Simulation summary

a (100)-oriented La$_{2}$Fe$_{2}$O$_{3}$S$_{2}$ surface (#139) (7.9-Å-thick slab) was studied in DFT-HSE06 (remark: doubtful: the run may have ended in a false, metastable or unconverged electronic or spin state), where its computed bandgap energy equals 0.00 eV. Within DFT-PBEsol, Co$_{5}$Al$_{5}$Ga (#44) is found to have a volume per atom of 12.1 A^3/atom. KNa2AsO4 (I-42m) was studied in DFT-r2SCAN, where its ΔE$_{f}$ equals -1.92 eV per atom. Within DFT (LDA), a (111)-oriented Fe$_{3}$As surface (#221) (8.3-Å-thick slab) is found to have a work function φ of 4.84 eV.